Computed values

gaseous GeCl(NH2)3, name: triaminochlorogermane
functional: CCSD(T)//ωB97X-D3(BJ)
remark: not checked against measurements
vertical ionization energy: 10.08 eV
adiabatic ionization potential: 9.10 eV
adiabatic electron affinity (EA_a): 0.01 eV
E(neutral) − E(anion) at the anion's equilibrium geometry: 2.26 eV